Calculated properties

crystal; system; method; remark; result
β-Si3N4(0001) with 6.0 NH2 and 6.0 NH per nm²; "reaction N-InMe(NH2)* + NH3 → N-In(NH2)2* + CH4 (co-reactant's ligand exchange; following N-H* + InMe3 → N-InMe2* + CH4 and then N-InMe2* + NH3 → N-InMe(NH2)* + CH4; the grafted In is bonded to one N and two NH2 of the surface), 1.50 nm² cell"; RPBE//r2SCAN+rVV10; r2SCAN+rVV10 missed its lab check on barriers; "energy barrier relative to the adsorbed reactants 1.65 eV; energy of the activated complex with the isolated reactants taken as zero 1.56 eV; reverse barrier from the adsorbed products 1.96 eV"
InGaZnO4 in non-crystalline form; reaction Ga-O + CH3OH → Ga-OCH3 + H-O of one molecule with one Ga-O bond, site: 1.86 Å Ga–O bond (typical), attacked Ga CN 5 (O), leaving O with 2 Ga, 1 In and 1 Zn neighbours at 91°, 100° and 158° to the bond; PBE0-D3(BJ) on r2SCAN+rVV10 geometries; "barely checked against measurements; a learned potential made the glass; other bonds change too; probably about 0.2 eV too low, to judge by coupled cluster on molecules; the search is unsure in glasses with a metal; the attacked bond doesn't fully break"; E_act with respect to the molecule's most favorable state next to the bond 0.68 eV
H-covered Si(001)-2×1, strained by −3.0% in its plane; "reaction H* + H* → H2(g) (recombinative desorption; both atoms leave one Si atom) with both atoms from the first of two neighbouring top atoms that aren't dimerised (SiH-H and SiH-H), 2.22 nm² cell"; RPBE//r2SCAN+rVV10; r2SCAN+rVV10 missed its lab check on barriers; "forward barrier, highest climb from a minimum to a saddle point 1.87 eV; barrier of the reverse reaction, largest rise from a local minimum to a saddle point 0.64 eV"
0.5 ML O-covered W(110), a (2×1) structure with O in threefold hollows; "etch step *W + *OH + HBr(g) → *W-Br + H2O(g) (HBr turning OH into H2O; once the site has reacted with 1 HBr), in-plane supercell area: 1.13 nm2"; rev-vdW-DF2//r2SCAN+rVV10; "not checked against measurements; a barrierless path may exist; a higher saddle may lie on the way; a lower path may exist; other bonds change too; the saddle covers only a later part of the step; the saddle covers only part of the step"; "activation barrier relative to the adsorbed state 0.31 eV; relative energy of the transition state, with the separated reactants as zero -0.18 eV; reverse barrier from the adsorbed products 0.97 eV; overall energy barrier, desorption included (largest energy rise from any state to any later state) 0.59 eV"
α-cristobalite SiO2(101) with 4.9 single silanols per nm²; "reaction Al-O-H* + LaCp3 → Al-O-La(C5H5)2* + CpH (next cycle's ligand exchange; following O-H* + AlMe3 → O-AlMe2* + CH4 and then O-AlMe2* + H2O → O-AlMe(OH)* + CH4 and then O-AlMe(OH)* + H2O → O-Al(OH)2* + CH4; the grafted Al is bonded to one O and one OH of the surface), 1.63 nm² cell"; HSE06-D3(BJ)//r2SCAN+rVV10; "r2SCAN+rVV10 missed its lab check on barriers; the reference surface relaxed to a lower form; the starting fragment isn't quite the equation's"; "energy barrier relative to the adsorbed reactants 0.54 eV; energy of the activated complex with the isolated reactants taken as zero -1.05 eV; reverse barrier from the adsorbed products 0.74 eV; overall activation energy (maximum energy increase from any state to any later state, including desorption) 0.86 eV"
Ga2O3 in non-crystalline form; reaction Ga-O + H2 → Ga-H + H-O of one molecule with one Ga-O bond, one site chosen for a low-lying TS, d(Ga–O) = 1.79 Å, ∠Ga–O–Ga = 103°, 4 O on the attacked Ga, 2 Ga on the leaving O; rev-vdW-DF2 on r2SCAN+rVV10 geometries; "barely checked against measurements; a learned potential made the glass; other bonds change too; probably about 0.2 eV too low, to judge by coupled cluster on molecules; the search is unsure in glasses with a metal; reducing the cations instead may be far more favourable"; E_act with respect to the molecule's most favorable state next to the bond 0.43 eV
Ge(111)-2×2 with adatoms, otherwise clean; reaction F* + H* → HF(g) (recombinative desorption) at an adatom and the nearest rest atom (Ge-F and Sn-H), 1.66 nm² simulation cell; rev-vdW-DF2//r2SCAN+rVV10; r2SCAN+rVV10 missed its lab check on barriers; "reaction barrier 0.94 eV; reverse barrier from the adsorbed products 0.68 eV"
bare (110) surface of GaAs; "etch step *Ga + *AsH2 + HCl(g) → *Ga-Cl + AsH3(g) (HCl turning AsH2 into AsH3; once the site has reacted with 2 HCl), lateral cell size: 1.35 nm²"; HSE06-D3(BJ)//r2SCAN+rVV10; "not checked against measurements; a lower path may exist"; "activation barrier relative to the adsorbed reactants 0.87 eV; transition-state energy minus the sum of the isolated reactant energies 0.32 eV; reverse barrier from the adsorbed products 0.50 eV"
Ge(100)-p(2×2) with tilted dimers and no adsorbates; reaction BCl3 → BCl2* + Cl* (dissociative adsorption), 1.28 nm² simulation cell; rev-vdW-DF2//r2SCAN+rVV10; "r2SCAN+rVV10 missed its lab check on barriers; a barrierless path may exist"; "activation barrier relative to the adsorbed state 0.00 eV; ΔE‡ measured from the infinitely separated reactants -0.80 eV; reverse barrier height E_b,rev 0.22 eV"
hydroxylated α-Al2O3 (0001) with a bridging OH density of 15.3 nm⁻²; "reaction O-H* + (O)2Zr(C5H5)(NMe2)* → (O)3Zr(C5H5)* + HNMe2 (later ligand exchange; following O-H* + ZrCp(NMe2)3 → O-Zr(C5H5)(NMe2)2* + HNMe2 and then O-H* + O-Zr(C5H5)(NMe2)2* → (O)2Zr(C5H5)(NMe2)* + HNMe2; the grafted Zr is bonded to three O of the surface), computational cell spanning 1.37 nm^2"; RPBE//r2SCAN+rVV10; "r2SCAN+rVV10 missed its lab check on barriers; a higher saddle may lie on the way; the proton has already passed before the step; the saddle may be that of another motion; the starting fragment isn't quite the equation's"; "energy barrier 0.34 eV; reverse barrier from the adsorbed products 0.21 eV; overall activation energy (maximum energy increase from any state to any later state, including desorption) 0.34 eV"
clean Ni(111); reaction TiCl4 → TiCl3* + Cl* (dissociative adsorption), 0.83 nm² simulation cell; RPBE//r2SCAN+rVV10; r2SCAN+rVV10 missed its lab check on barriers; "forward barrier, highest climb from a minimum to a saddle point 0.08 eV; ΔE‡ measured from the infinitely separated reactants 0.05 eV; reverse barrier height with respect to an intermediate 0.30 eV; overall kinetic barrier (largest cumulative energy climb between any state and a later one) 0.27 eV"
P-doped silica glass (PSG, atomic P/Si = 1/8, Si32P4O74 supercell); reaction P-O + HBr → P-Br + H-O of one molecule with one P-O bond, on average for 3 bonds taken as representative; r2SCAN+rVV10; "barely checked against measurements; the glass is a bond-switching model; probably about 0.2 eV too low, to judge by coupled cluster on molecules; at some sites a higher saddle may lie on the way"; E_act with respect to the molecule's most favorable state next to the bond 2.49 eV
otherwise clean Si0.5Ge0.5(001)-2×1, strained to the lattice of Si (−2.0%); "reaction SiHCl* → SiCl* + H* (decomposition of an adsorbed fragment; the group's H moves to a surface Si atom that is two bonds from its site) bridging the two atoms of one dimer (Si and Si), 2.36 nm² cell"; rev-vdW-DF2//r2SCAN+rVV10; "r2SCAN+rVV10 missed its lab check on barriers; one random arrangement of the alloy"; "reaction barrier 1.07 eV; reverse barrier height E_b,rev 1.05 eV"
monoclinic HfO2(-111) bearing 2.3 terminal OH and 2.3 bridging OH per nm² (hydroxylated); reaction O-H* + AlMeCl2 → O-AlCl2* + CH4 (first ligand exchange), computational cell spanning 1.31 nm^2; r2SCAN+rVV10; "this method missed its lab check on barriers; a barrierless path may exist"; "energy barrier relative to the adsorbed reactants 0.79 eV; energy of the activated complex with the isolated reactants taken as zero -2.33 eV; reverse barrier from the adsorbed products 1.44 eV"
clean GaP (110) facet; reaction Be (adatom) + Ga (top layer) → Be (top layer) + Ga (adatom) (an adatom's exchange into the top layer), 1.25 nm² simulation cell; ωB97M-V//r2SCAN+rVV10; not checked against measurements; "reaction barrier 0.41 eV; reverse barrier height E_b,rev 1.72 eV"
CoCl2(10-14) plus one CoCl2 unit; ligand transfer Cl* + Al(CH3)3 → CH3* + AlCl(CH3)2, which hands CH3 to the added Co atom (originally bonded to 4 Cl), in-plane supercell area: 1.49 nm2; r2SCAN+rVV10; "this method missed its lab check on barriers; a higher saddle may lie on the way; a lower path may exist; the products lie above the transition state; the saddle covers only part of the step"; "activation barrier relative to the adsorbed state 0.22 eV; relative energy of the transition state, with the separated reactants as zero -0.97 eV; overall energy barrier, desorption included (largest energy rise from any state to any later state) 1.49 eV"
clean SnO2(110) (rutile); ligand transfer O* + TiF4 → O-TiF3* + F*, which hands F to a top Sn atom (originally bonded to 5 O), in-plane supercell area: 1.29 nm2; HSE06-D3(BJ)//r2SCAN+rVV10; "not checked against measurements; a higher saddle may lie on the way; sensitive to the slab's thickness; the saddle may be that of another motion"; "activation barrier relative to the adsorbed state 0.28 eV; relative energy of the transition state, with the separated reactants as zero -1.92 eV; transition-state energy relative to the final state, E_TS − E_FS 0.21 eV; overall barrier height, max(E_j − E_i) for state j after state i 0.28 eV"
+1.5% biaxially strained clean GaN(10-10); "reaction Ga(CH3)3(g) → Ga(CH3)2* + CH3* (dissociative adsorption; Ga(CH3)2 goes to the N atom and CH3 to the Ga atom) at two bonded surface atoms (bare Ga and bare N), 1.35 nm² simulation cell"; r2SCAN+rVV10; "this method missed its lab check on barriers; no saddle was found; the barrier from the intact adsorbed state is unknown"; activation energy relative to the initial point of the path 0.00 eV
otherwise H-covered 4H-SiC(000-1); reaction GeH4(g) → GeH3* + H* (dissociative adsorption) at two neighbouring top atoms (bare C and bare C), 0.98 nm² cell; rev-vdW-DF2//r2SCAN+rVV10; "r2SCAN+rVV10 missed its lab check on barriers; a lower path may exist; a spin crossing wasn't calculated; its electronic state is in doubt; the saddle covers only part of the step"; "activation barrier relative to the adsorbed state 0.07 eV; ΔE‡ measured from the infinitely separated reactants -0.19 eV; reverse barrier height E_b,rev 3.97 eV; overall kinetic barrier (largest cumulative energy climb between any state and a later one) 0.07 eV"
La2Si2O7 in non-crystalline form; reaction Si-O + CH3OH → Si-OCH3 + H-O of one molecule with one Si-O bond, site selected as typical, Si–O distance 1.66 Å, first shell of 4 O for the attacked Si and 2 Si for the leaving O, Si–O–Si = 118°; rev-vdW-DF2 on r2SCAN+rVV10 geometries; "barely checked against measurements; a learned potential made the glass; other bonds change too; probably about 0.2 eV too low, to judge by coupled cluster on molecules; the search is unsure in glasses with a metal; includes the molecule's move from another atom, where it may react more easily"; E_act with respect to the molecule's most favorable state next to the bond 1.14 eV
bare Re(0001); reaction H2O → OH* + H* (dissociative adsorption), 1.05 nm² cell; r2SCAN+rVV10; this method missed its lab check on barriers; "activation barrier relative to the adsorbed state 0.78 eV; ΔE‡ measured from the infinitely separated reactants 0.07 eV; reverse barrier height E_b,rev 1.86 eV"
β-ZrF4(100) with one added ZrF4 unit; ligand transfer F* + SiCl3(CH3) → Cl* + SiFCl2(CH3), which hands Cl to the added Zr atom (originally bonded to 6 F), 1.54 nm² cell; rev-vdW-DF2//r2SCAN+rVV10; r2SCAN+rVV10 missed its lab check on barriers; "activation barrier relative to the adsorbed state 0.63 eV; relative energy of the transition state, with the separated reactants as zero 0.21 eV; reverse barrier from the adsorbed products 0.78 eV; overall energy barrier, desorption included (largest energy rise from any state to any later state) 0.63 eV"
H-covered InN(0001); reaction H* + H* → H2(g) (recombinative desorption) at two neighbouring top atoms (In-H and In-H), H on three top atoms in four, 1.30 nm² cell; rev-vdW-DF2//r2SCAN+rVV10; r2SCAN+rVV10 missed its lab check on barriers; reaction barrier 1.05 eV
diamond(100)-(2×1), with one H on each dimer atom; "etch step (*C)2CH2 + H(g) → (*C)CH3 + *C• (H• breaking the C-C back bond; once the site has reacted with 1 H2), 1.01 nm² cell"; ωB97M-V//r2SCAN+rVV10 with a CCSD(T) cluster correction; "this method missed its lab check on barriers; semilocal DFT tends to lower or remove radicals' barriers"; "activation barrier relative to the adsorbed state 1.64 eV; relative energy of the transition state, with the separated reactants as zero 1.64 eV; transition-state energy relative to the final state, E_TS − E_FS 1.54 eV; overall barrier height, max(E_j − E_i) for state j after state i 1.64 eV"